First-principles data

| Formula | Case | Method | Remark | log10 of the pre-exponential factor in s⁻¹ at 900 °C, including the zero-point contribution |
|---|---|---|---|---|
| a-SiCN:H with 39 at.% H (modeled as Si₃₆N₂₂C₂₈H₅₄) | reaction Si-CH3 + H2S → Si-SH + CH4 of one molecule with one Si-CH3 bond, attack at the Si of one SiN1C3 unit, 1.87 Å bond picked for low saddle-point energy, leaving C attached to 3 H and 1 Si at 111°, 111° and 112° to this bond | transition-state theory on r2SCAN+rVV10 | not checked against measurements; the glass is a bond-switching model; the highest of 2 saddles; a higher saddle may lie on the way; no tunnelling or back reaction | 12.7 |